Simulation summary

## amorphous InGaZnO_x (In/Ga/Zn molar ratio 1/3/6), Zn atom (bonded to 4 O; 2.79 Å from the defect) at interstitial H (charge -1; as a hydroxyl; nearest metals Zn at 2.5 Å, Zn at 2.5 Å, Zn at 2.6 Å, Zn at 2.8 Å and Zn at 3.0 Å)
HSE06 on r2SCAN geometries results
remark: such values missed their lab check; a learned potential made the glass; it may ionize in a larger cell; metals trap two of the electrons, and in HSE06 such forms are almost never as stable as charge +1
⁶⁷Zn quadrupole coupling C_Q (eQV_zz/h): 34.0 MHz

## amorphous InGaZnO$_4$ cooled from the melt at 270 K/ps, Zn atom (bonded to 5 O; 3.17 Å from the defect) at an O vacancy (charge +2; the missing O was bonded to 1 In, 1 Ga and 2 Zn; nearest metals In at 2.4 Å, Zn at 2.4 Å, Ga at 2.6 Å, Zn at 3.0 Å and Zn at 3.2 Å)
HSE06 on r2SCAN geometries results
remark: such values missed their lab check; a learned potential made the glass
⁶⁷Zn quadrupole coupling C_Q (eQV_zz/h): -24.5 MHz

## amorphous ternary oxide containing indium and zinc in a mole ratio of 1 to 5, Zn atom (bonded to 5 O at 2.02 to 2.28 Å), no defects, quench #2
DFT-r2SCAN results
remark: such values missed their lab check; a learned potential made the glass
⁶⁷Zn quadrupole coupling C_Q (eQV_zz/h): 16.9 MHz
EFG asymmetry parameter η: 0.68

## amorphous InGaZnO_x (In/Ga/Zn molar ratio 4/2/3), Zn atom (with a share of the trapped electrons; neighbours O at 1.86, 2.00 and 2.21 Å; nearest metal In at 2.60 Å; 1.64 Å from the defect) at an O vacancy holding one H (charge -1; as H on metal; the missing O was bonded to 1 In, 1 Ga and 2 Zn; nearest metals Zn at 1.6 Å, In at 2.0 Å, In at 2.2 Å, Zn at 2.3 Å and Ga at 3.0 Å)
DFT-r2SCAN results
remark: such values missed their lab check; a learned potential made the glass; it may ionize in a larger cell; metals trap two of the electrons, and in HSE06 such forms are almost never as stable as charge +1; the sign means little, as η is near 1
⁶⁷Zn quadrupole coupling C_Q (eQV_zz/h): -26.4 MHz
EFG asymmetry parameter η: 0.88

## amorphous InGaZnO_x (In/Ga/Zn molar ratio 1/1/2), Zn atom (bonded to 4 O; 3.34 Å from the defect) at an O vacancy holding two H (charge 0; as two H on metals; the missing O was bonded to 1 In, 1 Ga and 2 Zn; nearest metals In at 1.9 Å, Zn at 2.4 Å, Zn at 2.4 Å, Ga at 2.7 Å and Zn at 3.4 Å)
LAK on r2SCAN geometries results
remark: such values missed their lab check; a learned potential made the glass; includes a lasting rearrangement of the glass
⁶⁷Zn quadrupole coupling C_Q (eQV_zz/h): -20.5 MHz

## amorphous InGaZnO_x (In/Ga/Zn molar ratio 3/1/1), Zn atom (bonded to 5 O; 3.75 Å from the defect) at an O vacancy holding one H (charge +1; as H on metal; the missing O was bonded to 2 In and 1 Zn; nearest metals In at 1.9 Å, In at 2.2 Å, Zn at 3.0 Å, Ga at 3.2 Å and In at 3.7 Å)
HSE06 on r2SCAN geometries results
remark: such values missed their lab check; a learned potential made the glass; includes a lasting rearrangement of the glass
⁶⁷Zn quadrupole coupling C_Q (eQV_zz/h): -28.1 MHz

## amorphous ternary oxide containing indium and zinc in a mole ratio of 1 to 1, Zn atom (bonded to 4 O at 1.92 to 2.05 Å) (the higher in coupling of 2 such), no defects, quench #2
LAK on r2SCAN geometries results
remark: such values missed their lab check; a learned potential made the glass
⁶⁷Zn quadrupole coupling C_Q (eQV_zz/h): 24.2 MHz

## amorphous InGaZnO_x (In/Ga/Zn molar ratio 1/1/4), Zn atom (neighbours O at 1.95, 1.96 and 2.03 Å; H at 1.70 Å; nearest metal Zn at 2.68 Å; 1.7 Å from the defect) at interstitial H (charge -1; as H on metal; nearest metals Zn at 1.7 Å, In at 1.9 Å, Zn at 2.5 Å, In at 2.9 Å and Zn at 3.2 Å)
LAK on r2SCAN geometries results
remark: such values missed their lab check; a learned potential made the glass; usually not the lowest form at this charge
⁶⁷Zn quadrupole coupling C_Q (eQV_zz/h): 36.7 MHz
EFG asymmetry parameter η: 0.27